Simulation summary

RbCdSbBr2Cl4 in C2 was studied in GGA-PBEsol (remark: doubtful), where its conduction-band effective mass equals 1.01 m_e.

K2MgGeCl6 in R-3 was studied in GGA-PBEsol, where its conduction-band effective mass equals 0.53 m_e.